Calculated properties

Q: What does r2SCAN+rVV10 give for a free-standing (-111) film of 6 cation layers cut from monoclinic (P21/c) HfO2 (with 2 H2O taken up on each face, doped with 2 Al for Hf and 1 O vacancy per 44 Å² cell, dopants in the middle layers) (remark: not checked against measurements; sensitive to the arrangement of H; the k-mesh can miss a band edge)?
A: The higher of the two faces' vacuum levels minus the valence band edge energy is 6.45 eV, the ionization energy of the surface with the lower vacuum level is 6.42 eV, the electron affinity χ on the side with the higher vacuum level is 1.96 eV, the electron affinity of the surface with the lower vacuum level is 1.92 eV and the calculated energy band gap (counting any surface states) is 4.50 eV.